Calculated properties

| crystal | system | theory | remark | result |
|---|---|---|---|---|
| clean (100) surface of TiN | surface Ti atom (bonded to 5 N, and to N of the adsorbate; 0.1 Å below the adsorbate-free surface's top heavy atom; one of 2 alike) beside intact adsorbed SiMe2(NMe2)2, at a coverage of 0.86/nm² | r²SCAN ΔSCF on r²SCAN+rVV10 geometries | its lab check passed, but had no case like this; the hole is probably overscreened in this small cell | core-level Ti 2p3/2 binding-energy shift (relative to the substrate's own line) 0.15 eV; final-state (screening) part of the Ti 2p3/2 shift (relative to the substrate's own line) -0.11 eV |
| bare C54-TiSi2(001) | surface Ti atom (bonded to H and 8 Si, and to S of the adsorbate; level with the adsorbate-free surface's top heavy atom) beside reacted H2S (split into SH (on Si and Ti) and H (on Si and Ti)), coverage 0.64 per nm² | RPBE ΔSCF on r²SCAN+rVV10 geometries | its lab check passed, but had no case like this; the thin slab distorts; the surface is metastable, as it has a lower form; other products may be lower | core-level Ti 2p3/2 binding-energy shift (relative to the substrate's own line) 0.58 eV |
| pristine rutile TiO₂(110) | surface Ti atom (bonded to 5 O, and to N of the adsorbate; 0.9 Å below the adsorbate-free surface's top heavy atom) beside the adsorbed product of the step SiMe3(NMe2) → SiMe3* + NMe2*, at a coverage of 0.87/nm² | HSE06 ΔSCF on r²SCAN+rVV10 geometries | its lab check passed, but had no case like this; the product may have lower forms; less sure for a transition metal in a compound | core-level Ti 2p3/2 binding-energy shift (relative to the substrate's own line) -0.80 eV |